First-principles data

Within DFT (r2SCAN), RhNi3Zr4 (space group Pmm2) is found to have a modulus of rigidity (G) of 33.4 GPa, an elastic modulus (E) of 93.4 GPa, a transverse contraction ratio of 0.40, a density of 7.87 g/cm3, a bulk modulus of elasticity of 151 GPa and a universal anisotropy factor AU of 4.3.
Within r2SCAN+rVV10, C6H13NO3 (space group P-1) is found to have a modulus of rigidity (G) of 5.8 GPa, an elastic modulus (E) of 14.9 GPa, a transverse contraction ratio of 0.28, a density of 1.35 g/cm3, a bulk modulus of elasticity of 10.3 GPa and a universal anisotropy factor AU of 3.1.
In6Ni6Sc (space group Immm) was studied in DFT (r2SCAN), where its modulus of rigidity (G) equals 56.0 GPa, its elastic modulus (E) equals 146 GPa, its transverse contraction ratio equals 0.30, its density equals 8.67 g/cm3, its bulk modulus of elasticity equals 124 GPa and its universal anisotropy factor AU equals 0.32.
Ni4Ta3 (space group I4/mmm) was studied in DFT (r2SCAN), where its modulus of rigidity (G) equals 90.2 GPa, its elastic modulus (E) equals 240 GPa, its transverse contraction ratio equals 0.33, its density equals 13.5 g/cm3, its bulk modulus of elasticity equals 231 GPa and its universal anisotropy factor AU equals 0.63.
Within DFT (r2SCAN), Pd5Cu2Bi (space group I4/mmm) is found to have a modulus of rigidity (G) of 41.9 GPa, an elastic modulus (E) of 115 GPa, a transverse contraction ratio of 0.38, a density of 11.9 g/cm3, a bulk modulus of elasticity of 155 GPa and a universal anisotropy factor AU of 0.89.
Within r2SCAN+U, RuCrLaO6 (space group P-1) is found to have a modulus of rigidity (G) of 51.0 GPa, an elastic modulus (E) of 137 GPa, a transverse contraction ratio of 0.35, a density of 5.53 g/cm3, a bulk modulus of elasticity of 146 GPa and a universal anisotropy factor AU of 1.2.
BiGaLaSb (space group C2221) was studied in r2SCAN+rVV10, where its modulus of rigidity (G) equals 36.6 GPa, its elastic modulus (E) equals 91.7 GPa, its transverse contraction ratio equals 0.25, its density equals 7.83 g/cm3, its bulk modulus of elasticity equals 60.8 GPa and its universal anisotropy factor AU equals 0.45.
Y8Ge3Te4Se (space group R-3m) was studied in r2SCAN+rVV10, where its modulus of rigidity (G) equals 45.4 GPa, its elastic modulus (E) equals 112 GPa, its transverse contraction ratio equals 0.23, its density equals 5.82 g/cm3, its bulk modulus of elasticity equals 69.1 GPa and its universal anisotropy factor AU equals 0.76.
Y2OS (space group P4/nmm) was studied in DFT (r2SCAN), where its modulus of rigidity (G) equals 43.7 GPa, its elastic modulus (E) equals 112 GPa, its transverse contraction ratio equals 0.28, its density equals 4.55 g/cm3, its bulk modulus of elasticity equals 85.2 GPa and its universal anisotropy factor AU equals 1.6.
Within DFT (r2SCAN), BeHgSe2 (space group I-42d) is found to have a modulus of rigidity (G) of 29.4 GPa, an elastic modulus (E) of 76.4 GPa, a transverse contraction ratio of 0.30, a density of 6.82 g/cm3, a bulk modulus of elasticity of 63.1 GPa and a universal anisotropy factor AU of 0.66.
Within r2SCAN+rVV10, Y5PSe5 (space group C2/m) is found to have a modulus of rigidity (G) of 45.2 GPa, an elastic modulus (E) of 112 GPa, a transverse contraction ratio of 0.24, a density of 5.19 g/cm3, a bulk modulus of elasticity of 71.3 GPa and a universal anisotropy factor AU of 0.99.
Within DFT (r2SCAN), Zn4RuHf5 (space group P4/mmm) is found to have a modulus of rigidity (G) of 61.9 GPa, an elastic modulus (E) of 162 GPa, a transverse contraction ratio of 0.31, a density of 11.9 g/cm3, a bulk modulus of elasticity of 139 GPa and a universal anisotropy factor AU of 0.90.
Within DFT (r2SCAN), LaOS (space group Cmce) is found to have a modulus of rigidity (G) of 42.6 GPa, an elastic modulus (E) of 111 GPa, a transverse contraction ratio of 0.30, a density of 5.29 g/cm3, a bulk modulus of elasticity of 92.5 GPa and a universal anisotropy factor AU of 0.52.
Within r2SCAN+rVV10, Sn5Se4S (space group I4/mmm) is found to have a modulus of rigidity (G) of 32.2 GPa, an elastic modulus (E) of 81.0 GPa, a transverse contraction ratio of 0.26, a density of 5.95 g/cm3, a bulk modulus of elasticity of 56.3 GPa and a universal anisotropy factor AU of 2.3.
Within DFT (r2SCAN), Y4As2PS (space group P2/m) is found to have a modulus of rigidity (G) of 61.2 GPa, an elastic modulus (E) of 149 GPa, a transverse contraction ratio of 0.22, a density of 5.05 g/cm3, a bulk modulus of elasticity of 87.7 GPa and a universal anisotropy factor AU of 0.47.
Ni4Ti2HfAs4 (space group Pm) was studied in DFT (r2SCAN), where its modulus of rigidity (G) equals 74.6 GPa, its elastic modulus (E) equals 192 GPa, its transverse contraction ratio equals 0.29, its density equals 8.20 g/cm3, its bulk modulus of elasticity equals 150 GPa and its universal anisotropy factor AU equals 0.09.
InGeAsS (space group P3m1) was studied in r2SCAN+rVV10, where its modulus of rigidity (G) equals 20.5 GPa, its elastic modulus (E) equals 50.8 GPa, its transverse contraction ratio equals 0.24, its density equals 4.84 g/cm3, its bulk modulus of elasticity equals 25.3 GPa and its universal anisotropy factor AU equals 3.4.
Within DFT (r2SCAN), Y2NiIr2 (space group Immm) is found to have a modulus of rigidity (G) of 42.1 GPa, an elastic modulus (E) of 115 GPa, a transverse contraction ratio of 0.37, a density of 10.8 g/cm3, a bulk modulus of elasticity of 144 GPa and a universal anisotropy factor AU of 0.96.
Within DFT (r2SCAN), Pd2Si (space group P4/nmm) is found to have a modulus of rigidity (G) of 58.7 GPa, an elastic modulus (E) of 159 GPa, a transverse contraction ratio of 0.35, a density of 9.14 g/cm3, a bulk modulus of elasticity of 175 GPa and a universal anisotropy factor AU of 1.0. In experiments on Pd2Si (P-62m), the density is 9.59 g/cm³.
Al14GaSi (space group Amm2) was studied in DFT (r2SCAN), where its modulus of rigidity (G) equals 31.1 GPa, its elastic modulus (E) equals 83.6 GPa, its transverse contraction ratio equals 0.34, its density equals 3.11 g/cm3, its bulk modulus of elasticity equals 89.0 GPa and its universal anisotropy factor AU equals 0.17.
AgMg7 (space group Fm-3m) was studied in DFT (r2SCAN), where its modulus of rigidity (G) equals 9.8 GPa, its elastic modulus (E) equals 27.3 GPa, its transverse contraction ratio equals 0.40, its density equals 2.71 g/cm3, its bulk modulus of elasticity equals 43.6 GPa and its universal anisotropy factor AU equals 48.
Ir2HfMg (space group Fm-3m) was studied in DFT (r2SCAN), where its modulus of rigidity (G) equals 108 GPa, its elastic modulus (E) equals 276 GPa, its transverse contraction ratio equals 0.27, its density equals 15.3 g/cm3, its bulk modulus of elasticity equals 203 GPa and its universal anisotropy factor AU equals 0.07.
Within DFT (r2SCAN), GaCr2 (space group I4/mmm) is found to have a modulus of rigidity (G) of 95.6 GPa, an elastic modulus (E) of 217 GPa, a transverse contraction ratio of 0.13, a density of 7.09 g/cm3, a bulk modulus of elasticity of 97.3 GPa and a universal anisotropy factor AU of 0.54.
Within DFT (r2SCAN), Co2PdTe4 (space group Fd-3m) is found to have a modulus of rigidity (G) of 30.7 GPa, an elastic modulus (E) of 82.6 GPa, a transverse contraction ratio of 0.34, a density of 7.81 g/cm3, a bulk modulus of elasticity of 88.3 GPa and a universal anisotropy factor AU of 0.20.